Calculated properties

Formula; System; Functional; Remark; Substitutional tungsten–ruthenium vacancy pair energy relative to the most stable tungsten state there [eV]
W diffusion along the coincidence interface of Ru(0001) with Al-terminated α-Al2O3(0001); domain-matched at 3:1 surface unit cells, 30° twist, Al2O3 carrying strains of -1.6% and -1.6%; PBEsol; "the same calculation in r2SCAN missed its lab check; an idealized interface; not relaxed in its magnetic state; the cell's two interfaces act on each other across the thin layer"; 0.96